First-principles data

Within rSCAN, tetragonal K2CsBr3 (I4/mmm) (remark: doubtful) is found to have a harmonic mean of the directional hole effective masses of 1.447 mₑ.
tetragonal In2Pd (I4/mcm) was studied in TM, where its mean atomic volume equals 20.0 Å^3/atom.
Within SCAN+rVV10, trigonal MoVN2 (P-3m1) is found to have a density of states within about 0.2 eV of the Fermi energy of 0.471 states/eV per atom and an average Fermi velocity of 5.015 10⁵ m/s.
orthorhombic CrNb5 (Cmmm) was studied in MACE-MPA-0 (machine-learned potential), where its formation enthalpy equals 0.04 eV atom⁻¹.
tetragonal Fe2Mn4GeSi (P-4m2) (under 16 GPa pressure) was studied in PET-OMat-S (machine-learned potential), where its mean atomic volume equals 10.6 Å^3/atom.
rhombohedral YCsSe2 (R3m) was studied in HSE06 hybrid DFT, where its calculated band-gap energy equals 2.84 eV.
Within PET-OMat-S (machine-learned potential), Ga3As2Sb (P31m) is found to have a formation enthalpy of -0.24 eV atom⁻¹.
Within r2SCAN meta-GGA, tetragonal In3AlZn2Zr6 (I4mm) is found to have a density of states within about 0.4 eV of the Fermi energy of 0.663 states/eV per atom.
Within PBEsol+SOC, orthorhombic TiHf3N4 (Pmmm) is found to have a density of states within about 0.2 eV of the Fermi energy of 0.351 states/eV per atom.
Within HSE06 hybrid DFT, Ir4Pd (I4/m) is found to have a density of states within about 0.4 eV of the Fermi energy of 0.828 states/eV per atom and a highest Gamma-point phonon wavenumber of the calculated cell of 218.2 cm^-1.
monoclinic MoZrS4 (Pm) (biaxially strained by +3% in the (001) plane, cell otherwise fixed) was studied in rVV10 (remark: without LO-TO splitting), where its highest Γ-point phonon frequency equals 356 cm^-1.
Within DFT (PBEsol), AgInSnTeSe3 (P1) is found to have a K0 of 29 GPa.